First-principles data

crystal; space group; system; theory; remark; result
ZrCoC; P-62m, #189; neutral carbon vacancy (9-fold site), 27-atom cell, from the pure elements; GGA-PBEsol; -; formation enthalpy 1.55 eV
Ge9C; Cm; -; GGA-PBEsol; -; bulk modulus 78 GPa
ZrIr2In; P4/mmm, #123; -; HSEsol; -; mean density of states in a window of roughly ±0.4 eV centred on E_F 0.270 states/eV per atom
Mg3CdZn3O7; R3m, #160; neutral zinc vacancy (site 3 of 3), 42-atom cell, from the pure elements; r²SCAN; -; formation enthalpy 6.10 eV
CdHgGeSe4; I-4, #82; neutral cadmium on the mercury site, 35-atom cell; r²SCAN; -; "mean radial displacement of the defect's first coordination shell (positive outward) -0.018 Å; maximum host-atom displacement Δr_max 0.019 Å"
Pt3Ag; I4/mmm, #139; substitutional lead impurity at the silver site, 20% Pb; rev-vdW-DF2; -; mean density of states in a window of roughly ±0.4 eV centred on E_F 1.081 states/eV per atom
Fe2Pt5Ni3; C2/m, #12; -; r²SCAN; -; "mean density of states in a window of roughly ±0.4 eV centred on E_F 0.728 states/eV per atom; DOS spin polarization near E_F -50.39 %; largest atomic spin magnetic moment 3.335 μB"
HfFe4Pd; F-43m, #216; neutral hafnium on the palladium site, 24-atom cell; r2SCAN+rVV10; -; "mean density of states in a window of roughly ±0.4 eV centred on E_F 0.671 states/eV per atom; DOS spin polarization near E_F -46.95 %; total spin magnetic moment of the cell 35.11 μB; largest atomic spin magnetic moment 2.559 μB"
NiPt7Al4; Pm, #6; -; r²SCAN; -; "ρ_calc 14.92 g cm⁻³; mean nearest-neighbor separation 2.533 Å; unit cell dimension a 5.346 Å; length of lattice vector b 4.042 Å; unit-cell edge length c 7.894 Å; lattice angle β of the conventional cell 90.30 °"
W2Mo2Si6GeC9; Pm, #6; close pair; r2SCAN+SOC; doubtful: it includes the strain energy of another functional's geometry; binding energy E_b of the defect pair (negative for attraction) -1.065 eV
calcium hexafluorotitanate (CaTiF6); Fm-3m, #225; substitutional oxygen impurity at the fluorine site, 1 in 24; r²SCAN; -; "unit cell dimension a 8.273 Å; average distance from the dopant site to its nearest neighbor 1.896 Å; volume change per atom 0.588 %"
Y4PtAu3; Pmm2, #25; neutral platinum vacancy, 32-atom cell, from the pure elements; GGA-PBEsol; -; formation enthalpy 2.70 eV